Calculated properties

Formula, Space group, System, Method, Result
hexagonal palladium tin silicide (Pd6Sn2Si), P-62m, "(10-10)-oriented surface, 6.0-Å-thick slab", GGA-PBEsol, mean density of states in a window of roughly ±0.2 eV centred on E_F 0.331 states/eV per atom
orthorhombic titanium molybdenum silicide (TiMoSi), Pnma, "(001)-oriented surface, 8.0-Å-thick slab", GGA-PBEsol, mean density of states in a window of roughly ±0.2 eV centred on E_F 0.579 states/eV per atom
LaNiSb, P63/mmc, -, MS-PBEl, mean density of states in a window of roughly ±0.2 eV centred on E_F 0.493 states/eV per atom
tetragonal Ta3Mo5 intermetallic, I4mm, "(100)-oriented surface, 9.0-Å-thick slab", r²SCAN, mean density of states in a window of roughly ±0.2 eV centred on E_F 0.722 states/eV per atom
monoclinic tantalum vanadium carbide (TaV5C6), C2/m, "(010)-oriented surface, 8.9-Å-thick slab", HSEsol, mean density of states in a window of roughly ±0.2 eV centred on E_F 0.293 states/eV per atom
cobalt zinc germanide (Co3Zn2Ge2), -, "(0001)-oriented film, approximately 13 Å thick, indexed in the unit cell of the ordered structure", HSE, mean density of states in a window of roughly ±0.2 eV centred on E_F 0.346 states/eV per atom
tetragonal NiAl5 intermetallic, P4/mmm, -, r2SCAN+rVV10, mean density of states in a window of roughly ±0.2 eV centred on E_F 0.357 states/eV per atom
cubic ScCoPtGa intermetallic, F-43m, -, WC, mean density of states in a window of roughly ±0.2 eV centred on E_F 0.326 states/eV per atom; average Fermi velocity 5.068 10⁵ m/s; spin polarization P close to the Fermi level 47.10 %; largest atomic spin magnetic moment 0.932 μB
rhombohedral niobium sulfide (NbS2), R-3m, "free-standing 2D crystal, 2 ML", r2SCAN+D3(BJ), mean density of states in a window of roughly ±0.2 eV centred on E_F 0.613 states/eV per atom
tetragonal barium silver arsenide (BaAg4As2), P4_2/mnm, "(001)-oriented surface, 6.4-Å-thick slab", HISS, mean density of states in a window of roughly ±0.2 eV centred on E_F 0.200 states/eV per atom
Sc3Ru2Pt, P4/mmm, "(110) surface, 9.1 Å film", HSE, mean density of states in a window of roughly ±0.2 eV centred on E_F 0.565 states/eV per atom
tetragonal Ti3Co2Cu intermetallic, P4/mmm, -, r²SCAN, mean density of states in a window of roughly ±0.2 eV centred on E_F 0.727 states/eV per atom; spin polarization P close to the Fermi level 30.28 %; largest atomic spin magnetic moment 1.299 μB